H/Si(100)-(2×1) at 1 ML coverage (one H on each dimerized Si), band of the bend of SiH bonded to three Si (4 modes per cell) at the reacting site after the step Si-H* + RuCp2 → Si-Ru(C5H5)* + CpH, cell area 1.2 nm² | PBEsol (remark: not checked against measurements; the product may have lower forms) | absolute IR intensity A per cell (E-field perpendicular to the surface) 0.6 km/mol
OH-covered monoclinic HfO2(-111) (2.3 terminal OH nm⁻², 2.3 bridging OH nm⁻²), band of the skeletal bend at Hf bonded to F and six O (mixed with the Hf-O stretch of OH bonded to two Hf; skeletal bend at OH bonded to two Hf; the 4th highest in wavenumber of 4 such; one mode per cell) at the reacting site after the step O-H* + WF6 → O-WF5* + HF, cell area 1.3 nm² | PBEsol (remark: not checked against measurements; the product may have lower forms; less sure, as it couples to atoms that were held; rough, from few k-points) | absolute IR intensity A per cell (E ∥ surface, both directions summed) 86 km/mol
β-Si3N4(0001) functionalized with NH2 at 6.0/nm² and NH at 6.0/nm², band of the symmetric N-C stretch of CH3 bonded to N (mixed with the rock of CH3 bonded to N; 3 modes per cell) at the reacting site after the step N-H* + Hf(NMe2)4 → N-Hf(NMe2)3* + HNMe2, cell area 1.5 nm² | rev-vdW-DF2 (remark: not checked against measurements; the product may have lower forms) | absolute IR intensity A per cell (E-field perpendicular to the surface) 7.5 km/mol
α-cristobalite SiO2(101) slab bearing 4.9 single silanols (≡Si-OH) per square nanometer of surface, band of the Si-O stretch of O bonded to Ga and Si (one mode per cell) at the reacting site after the step O-H* + GaMe3 → O-GaMe2* + CH4, cell area 1.6 nm² | PBEsol (remark: not checked against measurements; the product may have lower forms) | absolute IR intensity A per cell (E-field perpendicular to the surface) 150 km/mol
AlN(0001) slab with its topmost Al atoms present as 75% Al–OH and 25% Al–H2O, band of the Al-O stretch of OH bonded to Al (mixed with the motion of the slab's own bonds; 8 modes per cell), cell area 1.0 nm² | rev-vdW-DF2 (remark: not checked against measurements; the slab has an unscreened polarization field) | absolute IR intensity A per cell (E-field perpendicular to the surface) 7.2 km/mol
bare α-Al2O3(0001), band of the antisymmetric deformation of CH3 bonded to N (mixed with the antisymmetric deformation of CH3 bonded to Si; 4 modes per cell) at the reacting site after the step SiMe3(NMe2) → SiMe3* + NMe2*, 1.4 nm² cell | rev-vdW-DF2 (remark: not checked against measurements; the product may have lower forms) | absolute IR intensity A per cell (E-field perpendicular to the surface) 6.5 km/mol
H/Ge(100)-(2×1) at 1 ML coverage (one H on each dimerized Ge), band of the bend of GeH bonded to three Ge (2 modes per cell) at the reacting site after the step Ge-H* + HfCl4 → Ge-HfCl3* + HCl, cell area 1.3 nm² | PBEsol (remark: not checked against measurements; the product may have lower forms; rough, from few k-points) | absolute IR intensity A per cell (E ∥ surface, both directions summed) 1000 km/mol